HSE06 on r2SCAN geometries run on amorphous indium gallium oxide with an atomic In:Ga ratio of 2:1, In atom (bonded to 5 O; to 6 O without the defect; 2.53 Å from the defect) at an O vacancy (charge +2; the missing O was bonded to 2 In and 1 Ga; nearest metals Ga at 1.9 Å, In at 2.5 Å, In at 2.8 Å, In at 3.2 Å and In at 3.6 Å) (remark: such values missed their lab check, which had only other elements; a learned potential made the glass; includes a lasting rearrangement of the glass) finished: quadrupole coupling C_Q of ¹¹⁵In = -317 MHz
HSE06 ΔSCF on r2SCAN+rVV10 geometries run on β-Si3N4(0001) (6.0 NH2/nm², 6.0 NH/nm²), O atom (in Cl2OV; bonded to V) of the adsorbed product of the step N-H* + VOCl3 → N-VOCl2* + HCl, adsorbed at a surface density of 0.67 × 10¹⁴ per cm² (remark: not checked against measurements; the product may have lower forms; less sure, as electrons probably drifted into a level that the hole pulls down) finished: core-level O 1s binding-energy shift (relative to O bonded to V in gaseous VOCl3) = -3.38 eV
HSE06 run on ZnTe (space group F-43m), vacancy of Zn, in its lowest form at each charge (remark: not checked against measurements) finished: change in formation energy at a hydrostatic volume change of -1.5% (charge -2, Fermi level at the valence band top) = -84 meV, change in formation energy at a hydrostatic volume change of +1.5% (charge -2, Fermi level at the valence band top) = 69 meV, change in formation energy at -2% biaxial strain in the (001) plane in the most favourable orientation (charge -2, Fermi level at the valence band top) = -236 meV, change in formation energy at +2% biaxial strain in the (001) plane in the most favourable orientation (charge -2, Fermi level at the valence band top) = -123 meV, change in formation energy at -1% strain under uniaxial stress along [110] in the most favourable orientation (charge -2, Fermi level at the valence band top) = -122 meV, change in formation energy at +1% strain under uniaxial stress along [110] in the most favourable orientation (charge -2, Fermi level at the valence band top) = -29 meV
CCSD(T)//ωB97X-D3(BJ) run on the gas-phase dissociative ionization e⁻ + Cu(OtBu) → Cu + OtBu⁺ (rearranged) + 2 e⁻ (remark: not checked against measurements) finished: thermochemical threshold energy at 0 K = 8.86 eV
PBEsol ΔSCF on r2SCAN+rVV10 geometries run on a-SiO2 with OH coverage of 4.1 nm⁻², W atom (in Cl4W; bonded to 4 Cl, and to 2 O of the surface) of the adsorbed product of the step O-H* + O-WCl5* → (O)2WCl4* + HCl (earlier: WCl6 binds at O-H and loses Cl as HCl), adsorbed at a surface density of 0.69 × 10¹⁴ per cm² (remark: its lab check passed, but had no case like this; one small patch, and a learned potential made the glass; the surface is metastable, as it has a lower form; its calibration, in a metal, may not carry over; the product may have lower forms; less sure, as electrons probably drifted into a level that the hole pulls down; functionals disagree widely; less sure for a transition metal in a compound) finished: core-level W 4f7/2 binding energy (from the vacuum level of the adsorbate-free surface, calibrated to one measured line) = 41.78 eV
r2SCAN run on RuTi (space group Pm-3m, cubic), vacancy-assisted potassium migration, substitutional on the Ru site, paired with V_Ru (remark: this method missed its lab check) finished: activation energy of diffusion at a fixed vacancy concentration = 3.53 eV
PBEsol run on iron (space group Im-3m, cubic), fully relaxed (123)[11-1] shear deformation finished: volume change (at 1.4% shear strain) = 0.0 %, volume change (at 3.5% shear strain) = 0.0 %, volume change (at 7% shear strain) = 0.3 %, volume change (at 10.5% shear strain) = 0.7 %, volume change (at 14% shear strain) = 1.3 %, volume change (at 17.5% shear strain) = 1.8 %
HSE06 on r2SCAN geometries run on amorphous gallium zinc oxide with an atomic Ga:Zn ratio of 2:1, Ga atom (bonded to 4 O; 3.08 Å from the defect) at interstitial H (charge -1; as H on metal; nearest metals Ga at 1.7 Å, Zn at 1.8 Å, Ga at 2.2 Å, Zn at 3.0 Å and Ga at 3.1 Å) (remark: such values missed their lab check; a learned potential made the glass; usually not the lowest form at this charge) finished: quadrupole coupling C_Q of ⁷¹Ga = 21.7 MHz
r2SCAN run on amorphous In-Ga-Zn-O (In:Ga:Zn = 4:1:1), In atom (bonded to 5 O; 3.75 Å from the defect) at an O vacancy (charge 0; the missing O was bonded to 4 In; nearest metals In at 2.0 Å, In at 2.1 Å, In at 2.5 Å, In at 2.7 Å and Ga at 3.4 Å) (remark: such values missed their lab check, which had only other elements; a learned potential made the glass) finished: quadrupole coupling C_Q of ¹¹⁵In = -231 MHz, field-gradient asymmetry η = 0.85
r2SCAN+rVV10 run on 4H-SiC(0001), with one OH on each top Si atom, band of the O-H stretch of weakly hydrogen-bonded OH bonded to Si (3 modes per cell) at the reacting site after the step O-H* + HfCl4 → O-HfCl3* + HCl, 1.0 nm² cell (remark: an idealized termination; the product may have lower forms) finished: harmonic wavenumber of the band's lowest mode = 3674 cm-1, harmonic wavenumber of the band's highest mode = 3719 cm-1, harmonic wavenumber (as seen by a field normal to the surface) = 3694 cm-1, harmonic wavenumber (as seen by a field parallel to the surface) = 3689 cm-1
transition-state theory on r2SCAN+rVV10 with PBEsol's prefactor run on Nb adatom at a close-packed Ta(110) step (remark: this method missed its lab check on barriers; the slab's magnetism may be an artefact) finished: rate per path of hopping on the terrace (25 °C) = 930000 s⁻¹, rate per path of hopping on the terrace (100 °C) = 1.7e+07 s⁻¹, rate per path of hopping on the terrace (250 °C) = 4.9e+08 s⁻¹, rate per path of hopping on the terrace (400 °C) = 3.1e+09 s⁻¹
HSE06 run on polar Pca2₁ phase of Hf0.5Zr0.5O2 with 12.5 cat.% Ta and N on 6.25% of anion sites, stress-free, Hf14Zr14Ta4O60N4 SQS supercell, one configuration (remark: not checked against measurements) finished: theoretical band gap (counting any defect levels) = 4.48 eV
rev-vdW-DF2//r2SCAN+rVV10 run on MoF6 adsorbed on aminated monoclinic HfO2(001), with 3.8 bridging NH2 and 3.8 bridging OH per nm², coverage 0.95 per nm², intact (remark: not checked against measurements; the surface is metastable, as it has a lower form; at best metastable, as a reacted form is lower in r2SCAN+rVV10) finished: adsorption energy (negative if bound) = -0.88 eV
r2SCAN run on amorphous indium gallium oxide with an atomic In:Ga ratio of 1:5, Ga atom (bonded to 4 O; 3.78 Å from the defect) at interstitial H (charge -1; as a hydroxyl; nearest metals Ga at 2.4 Å, Ga at 2.5 Å, Ga at 2.5 Å, Ga at 2.7 Å and Ga at 2.8 Å) (remark: such values missed their lab check; a learned potential made the glass; metals trap two of the electrons, and in HSE06 such forms are almost never as stable as charge +1) finished: quadrupole coupling C_Q of ⁷¹Ga = 25.7 MHz, field-gradient asymmetry η = 0.41
PBEsol run on rs-Al0.67Sc0.33N with 2.08 cation% Mg and 2.08 cation% Si, stress-free, Al30Sc16SiMgN48 SQS supercell, one configuration (remark: the same calculation in r2SCAN+rVV10 missed its lab check) finished: energy relative to the wurtzite phase = 32.7 meV per formula unit
RPBE//rev-vdW-DF2 run on Zn(C2H5)2 on Me-amd-precovered Ru(0001) (3.1 Me-amd/nm²), 1.59 nm² cell, Me-amd: N,N'-dimethylacetamidinate (remark: the same calculation in rev-vdW-DF2 missed its lab check on clean surfaces) finished: adsorption energy (negative if bound) = 1.85 eV
r2SCAN run on amorphous In-Ga-Zn-O (In:Ga:Zn = 2:3:1), Ga atom (neighbours O at 1.80, 1.84, 1.87 and 1.90 Å; nearest metal In at 3.04 Å; 4.0 Å from the defect) at an O vacancy with one H 2.3 Å away (charge 0; as H on metal; the missing O was bonded to 2 In and 1 Ga; the metals nearest to the vacant site are Ga at 1.6 Å, In at 1.9 Å, In at 3.3 Å, In at 3.4 Å and Ga at 3.6 Å) (remark: not checked against measurements; a learned potential made the glass; this method's Ga and In couplings were 30 to 70% too small in two measured radicals; the isotropic part lacks core polarization; this form is never the stable one in HSE06) finished: isotropic ⁶⁹Ga hyperfine coupling = 45.6 MHz, principal ⁶⁹Ga hyperfine value (smallest in size) = 43.7 MHz, principal ⁶⁹Ga hyperfine value (middle in size) = 43.9 MHz, principal ⁶⁹Ga hyperfine value (largest in size) = 49.1 MHz
HSE06 on r2SCAN geometries run on Ru atom dissolved interstitially in amorphous La2Hf2O7, energetically preferred site of each cell, arithmetic mean over cells (remark: not checked against measurements; a learned potential made the glass) finished: transition level above valence band (+4/+2) = 1.97 eV, transition level above valence band (+2/+1) = 2.72 eV, transition level above valence band (+1/0) = 3.09 eV, transition level above valence band (0/-1) = 4.12 eV
HISS run on C₃≡Si• defect near the nitrided SiO2/4H-SiC interface on the (0001) and (000-1) faces, 0.7 Å into the 4H-SiC from interface 1, the Si face, (0001), of 4H-SiC against nitrided SiO2, total charge 0, reaction: Si-H + HCl → Si-Cl + H2 (remark: one path at one site in one model; not checked against measurements) finished: forward barrier = 1.38 eV
optB88-vdW//rev-vdW-DF2 run on MoOCl4 adsorbed on Si-terminated tetragonal MoSi2(112) precovered with 3.2 N(CH3)2 per nm², 1.24 nm² cell (remark: the same calculation in rev-vdW-DF2 missed its lab check on clean surfaces; the surface itself rearranges; it may split as it lands) finished: change in adsorption energy from the clean surface (positive if weaker) = 0.19 eV
r2SCAN+rVV10 run on zinc and silicon co-doped Al0.75Sc0.25N, hexagonal BN-like polymorph with planarity enforced, 4.17% and 4.17% of cation sites respectively, stress-free, Al32Sc12Si2Zn2N48 SQS supercell, one configuration finished: effective coordination number of Al = 4.6, mean bond length of Al = 1.964 Å, effective coordination number of Si = 4.3, mean bond length of Si = 1.839 Å, effective coordination number of Sc = 4.9, mean bond length of Sc = 2.106 Å
r2SCAN+rVV10 run on OH- and H-passivated Si(100)-2×1 (one of each per dimer, OH lining one side of the row and H the other), Si atom (bonded to 2 H, and to O of the surface) of intact adsorbed SiH2, adsorbed at a surface density of 0.85 × 10¹⁴ per cm² (remark: the surface is metastable, as it has a lower form; at best metastable, as a reacted form is lower) finished: bond length Si-H = 1.51 Å, bond length Si-O (to the surface) = 1.89 Å, height above the adsorbate-free surface's top heavy atom = 1.3 Å
r2SCAN run on amorphous gallium zinc oxide with an atomic Ga:Zn ratio of 1:2, Zn atom (bonded to 4 O; 2.98 Å from the defect) at interstitial H (charge -1; as H on metal; nearest metals Ga at 1.6 Å, Ga at 2.4 Å, Zn at 3.0 Å, Zn at 3.2 Å and Zn at 3.3 Å) (remark: not checked against measurements; a learned potential made the glass; usually not the lowest form at this charge; includes a lasting rearrangement of the glass; without the cell's charged background, about 0.2 eV higher per unit of positive charge; with the core hole its sign may differ) finished: initial-state Zn 1s binding-energy shift (relative to its element's mean in the defect-free film) = 0.42 eV, initial-state Zn 1s binding-energy shift (relative to the same atom without the defect) = -0.24 eV
r2SCAN run on interstitial B at the (011) twin boundary in NiSi with the MnP structure, 1 solute atom per 0.66 nm² (remark: not checked against measurements) finished: Rice-Wang change in the work of separation per solute atom (negative if embrittling) (solute at its most stable site on either fracture surface) = -1.19 eV, change in the work of separation per area (solute at its most stable site on either fracture surface) = -0.29 J/m², free-surface segregation energy from an interstitial site in bulk NiSi (negative if bound) (solute at its most stable site on either fracture surface) = -1.69 eV